| Crystal | System | Method | Remark | Result |
|---|---|---|---|---|
| bare TaN(100) (cubic, distorted) | reaction HfCl4 → HfCl3* + Cl* at a full inhibitor layer of 3-hexyne (bound by hexyne → C6H9* + ½ H2; 3.2 per nm²), surface cell area 1.54 nm² | rev-vdW-DF2//r2SCAN+rVV10 | not checked against measurements; from a constrained structure, not a true saddle; its electronic state is in doubt; the ideal slab's distortion is peculiar to this cell; the inhibitors move aside, over an unknown barrier | transition-state energy referenced to the reactants at infinite separation 1.24 eV; Ea from the adsorbed state 1.66 eV |
| Ru(0001), with a quarter layer of O in hcp hollows (2×2) | reaction Ru(EtCp)2 → C14H17Ru* + H* (by C-H scission, on the surface's metal atoms; Ru(EtCp)2 = bis(ethylcyclopentadienyl)ruthenium) at a full inhibitor layer of butanethiol (bound by BuSH → C4H9S* + ½ H2; 5.7 per nm²), less one molecule per cell,, 1.76 nm² cell | optB88-vdW//r2SCAN+rVV10 | not checked against measurements; an unconfirmed saddle; the reference layer relaxed to a lower form | transition-state energy referenced to the reactants at infinite separation 1.16 eV; Ea from the adsorbed state 1.97 eV; transition-state destabilization by the inhibitor (positive if raised), inhibited minus uninhibited surface at their respective best sites 2.10 eV |
| OH-terminated monoclinic HfO₂(-111) (2.3 terminal and 2.3 bridging OH nm⁻²) | reaction O-H* + HfCl4 → O-HfCl3* + HCl at a full inhibitor layer of butanethiol (bound by BuSH + OH* → C4H9S* + H2O; 3.8 per nm²), less one molecule per cell,, 1.31 nm² slab cell, gas phase at 10 Pa | transition-state theory on HSE06-D3(BJ)//r2SCAN+rVV10 | not checked against measurements; from a constrained structure, not a true saddle; with estimated vibrations | activation energy for reaction out of the adsorbed state from the Arrhenius equation at 250 °C 0.69 eV; log10[k(250 °C)/s⁻¹] for the adsorbed precursor state reacting 6.4; base-10 logarithm of the reverse rate coefficient in s⁻¹ at 250 °C 12.7; lg of the reactive collision probability at the surface at 250 °C 0.0 |
| bare Rh(111) | tetrakis(dimethylamido)hafnium adsorbed, 0.99 nm² cell | r2SCAN+rVV10 | crowded by its periodic images; r2SCAN+rVV10's magnetism here may be an artefact | adsorption energy of the intact molecule, negative when bound -4.06 eV |
| a-Si₃N₄ with 4.3 NH₂/nm² and 4.3 NH/nm² | reaction [C2H4S2]H* + Ru(EtCp)2 → [C2H4S2]Ru(EtCp)* + EtCpH (Ru(EtCp)2 = bis(ethylcyclopentadienyl)ruthenium) at a full inhibitor layer of 1,2-ethanedithiol (bound by ethanedithiol + NH2* → C2H5S2* + NH3; 3.4 per nm²), less one molecule per cell,, surface cell area 1.16 nm² | ωB97M-V//r2SCAN+rVV10 | not checked against measurements; a lower path may exist; its edge-sharing tetrahedra may be unusually reactive; one patch of a glass that a learned potential made; the reference layer relaxed to a lower form; the slab has a lower form | transition-state energy referenced to the reactants at infinite separation 1.27 eV; Ea from the adsorbed state 2.23 eV |
| amorphous SiO2 with 4.1 Si-CH3 per nm² | bis(ethylbenzene)molybdenum adsorbed, 1.45 nm² cell, gas at 10 Pa | transition-state theory on rev-vdW-DF2//r2SCAN+rVV10 | not checked against measurements; one patch of a glass that a learned potential made; the slab may have a lower form | log10 θ_mol,eq (fractional, non-reactive) at 250 °C -8.8 |
| TiN(100) (clean surface) | reaction Mo(cht)(CO)3 → C10H7MoO3* + H* (by C-H scission, on the surface's metal atoms; Mo(cht)(CO)3 = tricarbonyl(cycloheptatriene)molybdenum) at a full inhibitor layer of acetylacetone (enol) (bound by Hacac → C5H7O2* + ½ H2; 3.4 per nm²), less one molecule per cell,, surface cell area 1.78 nm² | optB88-vdW//r2SCAN+rVV10 | not checked against measurements; a product has no bond to the surface, and might desorb | reaction energy from the separated reactants to the adsorbed products 0.34 eV |
| Si(100)-(2×1), with one H on each dimer atom | reaction Si-H* + Hf(OiPr)4 → Si-OiPr* + HfH(OiPr)3 (Hf(OiPr)4 = tetraisopropoxohafnium), 2.36 nm² cell, gas at 10 Pa | transition-state theory on r2SCAN+rVV10 | this method missed its lab check on sticking probabilities | log10 of the site-normalised net rate (s⁻¹) at 150 °C, parallel reactions not considered -6.6; log10 of the site-normalised net rate (s⁻¹) at 250 °C, parallel reactions not considered -6.0; log10 of the site-normalised net rate (s⁻¹) at 350 °C, parallel reactions not considered -5.7; log10 of the site-normalised net rate (s⁻¹) at 450 °C, parallel reactions not considered -5.4 |
| clean W(110) | reaction [C6H6N]* + WOCl4 → Cl* + [C6H6N]WOCl3* at a full inhibitor layer of aniline (bound by aniline → C6H6N* + ½ H2; 2.7 per nm²), surface cell area 1.48 nm² | r2SCAN+rVV10 | not checked against measurements | reaction energy from the separated reactants to the adsorbed products -1.67 eV |
| bare a-Al₂O₃ | tricarbonyl(trimethylenemethane)ruthenium adsorbed on a full inhibitor layer of aniline (bound by aniline → C6H6N* + H*; 2.7 per nm²), less one molecule per cell,, 1.11 nm² slab cell, gas phase at 10 Pa | transition-state theory on ωB97M-V//r2SCAN+rVV10 | not checked against measurements; one patch of a glass that a learned potential made; with estimated vibrations | log10 θ_mol,eq (fractional, non-reactive) at 250 °C -4.7 |
| Si₀.₅Ge₀.₅(100) terminated with OH on the Si atom and H on the Ge atom of every dimer, on alternate sides of the row | reaction Ge-H* + Ru(tmm)(CO)3 → Ge-Ru(CO)3(tmm·H)* (Ru(tmm)(CO)3 = tricarbonyl(trimethylenemethane)ruthenium), surface cell area 1.22 nm² | r2SCAN+rVV10 | this method missed its lab check on barriers; one random arrangement of the alloy | Ea from the adsorbed state 1.68 eV; transition-state energy referenced to the reactants at infinite separation 1.05 eV |
| clean Co(0001) | reaction Hf(NEtMe)4 → Hf(NEtMe)3* + NEtMe* (Hf(NEtMe)4 = tetrakis(ethylmethylamido)hafnium), 1.47 nm² slab cell, gas phase at 10 Pa | transition-state theory on rev-vdW-DF2//r2SCAN+rVV10 | this method missed its lab check on sticking probabilities; from a constrained structure, not a true saddle; with estimated vibrations | log10[k(250 °C)/s⁻¹] for the adsorbed precursor state reacting 12.8 |
| amorphous Ta2O5 with 4.7 OH per nm², carrying the product of Ru(chd)(CO)3 → Ru(chd)(CO)2* + CO | H2 adsorbed, 1.27 nm² cell, gas at 10 Pa | transition-state theory on optB88-vdW//r2SCAN+rVV10 | not checked against measurements; one patch of a glass that a learned potential made; the precursor's own reaction is doubtful; the slab has a lower form | log10 θ_mol,eq (fractional, non-reactive) at 250 °C -7.3 |
| hydroxylated m-ZrO₂(-111), bridging OH coverage 4.5 nm⁻² | tris(acetylacetonato)ruthenium adsorbed, surface cell area 1.33 nm² | transition-state theory on rev-vdW-DF2//r2SCAN+rVV10 | not checked against measurements; a lower, reacted state exists | Ea(molecular desorption, 250 °C) in the Arrhenius rate law 0.98 eV; log10 of the rate coefficient for molecular desorption in s⁻¹ at 150 °C 8.9; log10 of the rate coefficient for molecular desorption in s⁻¹ at 250 °C 11.1; log10 of the rate coefficient for molecular desorption in s⁻¹ at 350 °C 12.7 |
| amorphous MoO3 with 4.1 OH per nm² (a model of molybdenum's native oxide) | MoO2Cl2 adsorbed on a full inhibitor layer of acetic acid (bound by AcOH + OH* → C2H3O2* + H2O; 4.1 per nm²), 1.46 nm² cell | HSE06-D3(BJ)//r2SCAN+rVV10 | not checked against measurements; a structure isn't fully relaxed; one patch of a glass that a learned potential made; the reference layer relaxed to a lower form | adsorption energy of the intact molecule, negative when bound -0.76 eV |
| bare C54-TiSi2(001) | MoCl5 adsorbed on a full inhibitor layer of bis(dimethylamino)dimethylsilane (bound by SiMe2(NMe2)2 → SiC4H12N* + C2H6N*; 1.3 per nm²), less one molecule per cell,, 1.57 nm² cell | rev-vdW-DF2//r2SCAN+rVV10 | not checked against measurements; its electronic state is in doubt; the slab has a lower form | adsorption energy of the intact molecule, negative when bound -7.31 eV |